Compound & Space group & Theory & Electrons per atom (filled shells, Sn 5p) & Band centre from the Fermi level (filled shells, Sn 5p) [eV] \\
\hline
V$_{12}$PdSn$_3$ & Pmmm & DFT-r2SCAN & 3.3 & -3.49 \\